Calculated properties

When TaSbCl (space group #156) (at 6 GPa) is calculated with PBE+D3(BJ), the lattice constant a is 3.092 Å, the lattice constant c is 7.120 Å, the density is 9.524 g/cm³, the mean distance to the nearest neighbour is 2.645 Å, the shortest distance from Sb to its first shell of neighbours is 2.934 Å and the longest distance from Sb to its first shell of neighbours is 3.092 Å.
When Hf2SrBaO6 (space group #123) (-2.4% uniaxial strain along [110]) is calculated with PET-OMat-S (machine-learned potential), the volume is 14.3 Å³ per atom.
We ran r2SCAN+rVV10 on a 2D form of TiPbO3 (remark: doubtful) and found that its mean electron mass is 2.18 electron masses.
We ran PBEsol on BAl2N3 (space group Immm) and found that its density is 4.003 g/cm³, its mean distance to the nearest neighbour is 1.865 Å, its lattice constant a is 2.708 Å, its lattice constant b is 4.003 Å, its lattice constant c is 8.174 Å and its mean distance from the B site to its 6 nearest neighbours is 1.887 Å.
We ran PET-OMAD-S (machine-learned potential) on ZrSi6C4Ge3 (space group #160) and found that its volume is 14.2 Å³ per atom.
We ran r2SCAN+rVV10 on SnGeSTe (space group R3m) (+2.25% shear strain between [1-100] and [0001]) and found that its calculated smallest direct gap is 0.385 eV.
We ran PET-OMat-S (machine-learned potential) on Zn3BeS4 (space group #156) (+1% biaxial strain in the (11-20) plane) and found that its volume is 19.0 Å³ per atom.
We ran PBE on NbTaLiNaO6 (space group #146) (+1% biaxial strain in the (10-10) plane) and found that its volume is 11.9 Å³ per atom.
We ran r²SCAN on Ga3Hf5 (space group #193) (-1.2% biaxial strain in the (0001) plane) and found that its density of states within about 0.4 eV of the Fermi level is 0.603 states/eV per atom, its energy relative to the unstrained cell is 5.550 meV/atom and its mean in-plane stress, positive in tension is -3.847 GPa.
When Y3O4Cl (space group #123) is calculated with MACE-MPA-0 (machine-learned potential), the volume is 17.6 Å³ per atom.
We ran TPSS on GaAlCu2O4 (space group #164) (-3% biaxial strain in the (0001) plane) and found that its energy relative to the unstrained cell is 21.47 meV/atom and its mean in-plane stress, positive in tension is -10.67 GPa.
We ran PBE+D3(BJ) on SnVS4 (space group #156) and found that its energy of formation is -0.65 eV per atom.
When Sn2Mn3V3 (space group #187) (-0.8% biaxial strain in the (0001) plane) is calculated with PBEsol, the volume is 14.0 Å³ per atom.
When Lu4AlNbO10 (space group Cc) (-1.2% biaxial strain in the (100) plane) is calculated with SevenNet-l3i5 (machine-learned potential), the volume is 14.0 Å³ per atom.
We ran GW (G0W0 from PBE) on ordered Sn0.125Si0.875 (space group #215) (+1% uniaxial strain along [110]) and found that its calculated band gap is 0.60 eV.
When BeF2 (space group #180) is calculated with PBE0@PBE, the calculated band gap is 11.14 eV.